Crystal & Case & Theory & Remark & Position of the +1/-1 level above the valence-band top of orthorhombic Hf$_{0.5}$Zr$_{0.5}$O$_2$ [eV] & Transition level below conduction band of orthorhombic Hf0.5Zr0.5O2 (+1/-1) [eV] & E(+1/-1) − E$_V$, with E$_V$ of amorphous SiO$_2$ [eV] & Energy from the +1/-1 transition level up to the amorphous SiO$_2$ CBM [eV] \\
\hline
interstitial hydrogen close to the interface of o-Hf$_{0.5}$Zr$_{0.5}$O$_2$(100) with amorphous SiO$_2$ & amorphous SiO$_2$ layer, 2.7 Å away from interface 2, bonded to 1 oxygen when the charge is +1, and to 1 silicon and 1 zirconium when it is -1 & HSE06 & one site in one model; its depth differs with its charge; this method missed its lab check & 4.44 & 1.12 & 4.96 & 2.51 \\